We ran DFT-r2SCAN on V_O–2H complex in low-density a-InGaZnO4 (5.24 g/cm³) (remark: a learned potential made the glass; not checked against measurements) and found that its SD over sites of the lowest one-hop barrier, H moving among the metal atoms, q = 0 is 0.36 eV, its standard deviation across sites of the minimum single-step activation energy for 2 M–H → M–H + OH (M = metal, q = 0) is 0.32 eV and its site-to-site standard deviation of the minimum single-hop activation energy for 2 M–H → H2 (q = 0) is 0.31 eV.
We ran LAK on r²SCAN geometries on an O atom (bonded to 2 Ga and 1 Zn; to 1 Ga and 2 Zn without the defect; 2.45 Å from the defect) at interstitial H (charge -1; as H on metal; nearest metals Zn at 1.7 Å, Ga at 1.7 Å, Zn at 3.1 Å, Ga at 3.2 Å and Zn at 3.2 Å) in amorphous Ga-Zn oxide (Ga:Zn = 5:1) (remark: such values missed their lab check; a learned potential made the glass; usually not the lowest form at this charge; includes a lasting rearrangement of the glass) and found that its ¹⁷O C_Q is 4.38 MHz.
When an isolated pair of neutral Fe and Re atoms (lowest electronic state found, relative to the separate atoms) is calculated with scalar-relativistic Hartree-Fock (remark: not checked against measurements; lacks spin-orbit coupling, which matters here), the interaction potential at an internuclear distance of 1.6 Å is 13.23 eV, the interaction potential at an internuclear distance of 1.8 Å is 7.349 eV and the interaction potential at an internuclear distance of 2 Å is 4.206 eV.
When gaseous Ta(NH2)2⁺ (triplet, cation of: diamidotantalum) is calculated with ωB97X-D3(BJ) (remark: a ground state's spin is unsure), the q_Hirshfeld(Ta) is 0.90 e, the net Hirshfeld charge per NH₂ group is 0.05 e, the Hirshfeld Nα − Nβ for the Ta atom is 1.95 and the Hirshfeld spin population on each NH2 ligand is 0.03.